compound  symmetry  system  method  remark  result  observed
BeZrI6  Cm  (010) surface  DFT (r2SCAN)  -  surface formation energy 0.02 J m⁻²  -
ScNi₃  R3̄m, rhombohedral  -  DFT (r2SCAN)  -  lowest energy change on exchanging the positions of two dissimilar atoms 1.67 eV  -
(H3O)Hg(HF)F3  P-3m1  -  r2SCAN+rVV10  -  density 4.21 g/cc; decomposition energy (negative if stable) 92 meV per atom; crystal binding energy relative to isolated atoms 3.08 eV per atom  -
Na₂Hf₈(CN₂)₅N₈  R3̄m, rhombohedral  -  hybrid DFT (HSE06)  -  calculated minimum direct band gap 3.76 eV; calculated band gap including spin-orbit coupling 3.56 eV  -
MgSiO₃  Pmma, orthorhombic  -  hybrid DFT (HSE06)  -  calculated bandgap 5.83 eV  MgSiO3 (enstatite, Pbca): band gap = 8.8 eV (300 K, normal-incidence specular reflectance)
InAsP₆  R3m, rhombohedral  -  hybrid DFT (HSE06)  -  calculated bandgap 0.00 eV  -
U₂Nb₃Al₂Si₂  Pnma, orthorhombic  -  DFT (r2SCAN)  -  heat of formation -0.39 eV per atom  -
Sr2Si5N8  Pnma  -  an estimate of Ce³⁺'s light (r2SCAN+U ΔSCF and a learned potential's force constants)  -  estimated Stokes shift of the Ce³⁺ emission 0.37 eV; estimated PL linewidth of each Ce(III) doublet component at T = 300 K 248 meV  -
ThPdIn  P6̄2m, hexagonal  -  DFT (r2SCAN)  -  elastic shear modulus 41 GPa; Young's modulus 108 GPa  -
Li₄AgI₅  I4̄, tetragonal  -  r2SCAN+rVV10  -  cell volume per atom 32.5 Å3/atom  -
PmCd₂F₇  P1̄, triclinic  -  hybrid DFT (HSE06)  4f levels left out  calculated minimum direct band gap 5.65 eV; calculated band gap including spin-orbit coupling 5.57 eV  -
Cs₂NaGdH₂F₄  P3̄m1, trigonal  -  DFT (r2SCAN)  -  incompressibility 29 GPa  -